| crystal | system | functional | remark | solute binding energy at the most stable site relative to a substitutional site in bulk W, negative if bound [eV] |
|---|---|---|---|---|
| Si at the Σ9 (221)[1-10] symmetric tilt grain boundary in bcc W | one solute atom per 0.90 nm² | DFT (PBEsol) | the same calculation in r2SCAN missed its lab check | -1.96 |